FePdNi (space group Ama2)
functional: DFT (PBEsol)
ρ: 9.960 g/cm^3
average distance from each atom to its closest neighbor: 2.471 angstrom
unit-cell parameter a: 4.220 angstrom
unit-cell edge length b: 4.344 angstrom
c: 8.038 angstrom
shortest distance between palladium and a neighbouring atom: 2.555 angstrom

Zn4AlGaO7 (space group P63/mmc)
functional: DFT (PBEsol)
ρ: 5.454 g/cm^3
average distance from each atom to its closest neighbor: 1.946 angstrom
unit-cell parameter a: 3.167 angstrom
c: 32.97 angstrom
average nearest-neighbor distance at the 6-coordinate Al site: 2.035 angstrom